Simulation summary

crystal & symmetry & case & functional & result \\
\hline
TiGeSi & #43 & under +2.4% shear between [100] and [001] & LDA & average nearest-neighbor distance 2.545 Å; smallest first-neighbour distance of germanium 2.546 Å; maximum first-shell Ge–neighbour separation r_max 2.815 Å \\
MgZn5S4Te2 & P3m1 & +4.5% biaxial strain in the (0001) plane, other dimensions held & PBEsol & average nearest-neighbor distance 2.436 Å; smallest first-neighbour distance of tellurium 2.615 Å; maximum first-shell Te–neighbour separation r_max 2.833 Å \\
A15 trivanadium silicide & - & +3% biaxial strain parallel to (001), zero out-of-plane strain & PBEsol & average nearest-neighbor distance 2.406 Å; smallest first-neighbour distance of silicon 2.630 Å; maximum first-shell Si–neighbour separation r_max 2.665 Å \\
InGaPSb & R3m & -1.5% biaxial strain in the (0001) plane, other dimensions held & PBEsol & average nearest-neighbor distance 2.495 Å; smallest first-neighbour distance of phosphorus 2.347 Å; maximum first-shell P–neighbour separation r_max 2.546 Å \\